Calculated properties

According to DFT-PBEsol, BaSnN2C2S2Cl2 [Pm] (+1.6% biaxial strain in the (001) plane) has a theoretical Eg of 2.54 eV. At the HSE06@PBE level, GaAlN2 [P3m1] (-1.5% biaxial strain in the (11-20) plane) shows a theoretical Eg of 4.12 eV. At the DFT-HSE06 level, quartz-type germanium dioxide shows a theoretical Eg of 5.08 eV. In the lab, GeO2 (P3221) shows a band gap of 6.6 eV (hexagonal, quartz type). According to DFT-r2SCAN, ilmenite-type magnesium metastannate has a theoretical Eg of 3.53 eV. In experiments on MgSnO3 (phase not stated), the optical gap is 3.38 eV (film, direct allowed, spray-deposited from 1:1 Mg:Sn solution, annealed at 500 C, Tauc plot).